First-principles data

HISS run on GdSi, film with its surfaces parallel to the (010) planes, about 8 Å thick finished: calculated band gap = 0.00 eV
rev-vdW-DF2 run on BaSrTl₄O₄ (P2/m) (remark: doubtful: it relaxed to a cell whose proportions differ from the given one's by over 8%) finished: calculated band gap = 1.43 eV
r2SCAN+rVV10 run on CrRh2 (Cmcm) finished: calculated band gap = 0.00 eV
HSE06+D3 run on InAlCl₆ (C2), 2D sheet, 2 layers finished: calculated band gap = 5.40 eV